Computed values

- gas-phase dissociative ionization e⁻ + 1-C4H8 → CH3CHCHCH2 + H⁺ + 2 e⁻, parent molecule: 1-butene: B2GP-PLYP-D3(BJ)//ωB97X-D3(BJ) (remark: this method's mean absolute error is over its lab check's limit) thermochemical threshold Eth(0 K) 17.06 eV
- dissociative electron attachment to gas-phase NiCl(OH) yielding Ni(OH)⁻ + Cl: ωB97M-V//ωB97X-D3(BJ) (remark: not checked against measurements; a ground state's spin is unsure) thermochemical threshold Eth(0 K) 3.21 eV